Calculated properties

| Compound | Symmetry | System | Method | Remark | Result |
|---|---|---|---|---|---|
| V-Fe-Co-Ga compound VFeCoGa | F-43m, #216 | - | r²SCAN | - | formation energy -0.24 eV/atom |
| inverse trirutile Cr2WO6 | P42/mnm | - | HSE06 | - | bulk modulus calculated with the HSE06 hybrid functional 237 GPa; elastic shear modulus μ at the HSE06 level 121 GPa; Young's modulus calculated with HSE06 310 GPa |
| gadolinium aluminum molybdenum oxide Gd8Al7MoO24 | P-1, #2 | - | r²SCAN | - | calculated VBM–CBM gap 2.17 eV |
| BaPb2O2Te | P2_1/m, #11 | - | r2SCAN+rVV10 | - | atomic volume 26.2 Å3/atom |
| Co-Al compound CoAl4 | Cmmm, #65 | - | r²SCAN | - | atomic volume 14.9 Å3/atom |
| cesium tetraiodocadmate (Cs2CdI4) | Pnma, #62 | - | r²SCAN | - | total magnetic moment per atom 0.00 Bohr magnetons per atom |
| magnesium hafnium nitride MgHf3N4 | C2/m, #12 | (31-1) surface | r²SCAN | - | r2SCAN molecular adsorption energy of H2 -0.13 eV |
| Co-Be compound Co2Be | I4/mmm, #139 | - | r²SCAN | - | bulk modulus 192 GPa |
| rubidium manganese hydride Rb2MnH6 | Fm-3m, #225 | face: (1 0 0) | a learned potential, on slabs that it relaxed and DFT didn't | - | Wulff-averaged surface energy from slabs optimized by a machine learning interatomic potential without DFT relaxation 0.18 J/m²; percentage area of the dominant form in the equilibrium habit, from slabs optimised with a machine-learned interatomic potential and not DFT 58 %; Wulff shape flatness (MLIP-relaxed slabs, no DFT relaxation) 1; elongation of the equilibrium crystal shape from slabs relaxed with a machine-learned potential rather than DFT 1; equilibrium morphology sphericity (slabs optimised by ML potential, not by DFT) 0.92; Wulff area fraction of {100} from slabs relaxed with a machine-learned potential and not with DFT 0.00 % |
| sodium calcium tantalum oxide NaCaTa2O6 | Cmmm, #65 | - | r²SCAN | - | total magnetic moment per atom 0.00 Bohr magnetons per atom |
| La2ZnBi4 | P-4m2 | face: (0 0 1), rich: Bi | r2SCAN+rVV10 | - | surface energy of the most stable (001) termination in the Bi-rich limit 0.64 J/m²; work function Φ of the lowest-energy (001) surface termination at the Bi-rich limit 3.95 eV |
| barium palladium hafnium oxide Ba15PdHf16O48 | Imm2, #44 | - | PBEsol | - | bulk modulus 165 GPa |
| Ag3TeS | P2_1/c, #14 | - | a search for surface states (r2SCAN+rVV10) | may differ on a face or cut of like energy; a narrow gap among heavy atoms, without spin-orbit coupling | surface band gap (semilocal DFT) 0.00 eV |
| Cu2InBSe4 | I-4, #82 | - | HSE06 | - | HSE06 hole complexity factor 0.8; HSE06 hole effective mass along the lightest direction 0.76 mₑ; HSE06-calculated hole mass mh along the highest-mass direction 0.91 mₑ; minimum vertical separation between the two highest valence bands near the VBM (HSE06) 0.05 eV; assured HSE06 complexity factor for holes 0.8; assured DOS mass md* for holes from HSE06 0.73 mₑ |
| Zr3BSe3 | P2_1/m, #11 | - | r²SCAN | - | shear modulus 56 GPa; Young modulus 135 GPa |
| lead iron tin telluride Pb3FeSn12Te16 | R3m, #160 | - | r2SCAN+rVV10 | - | shear modulus 21 GPa; Young modulus 53 GPa |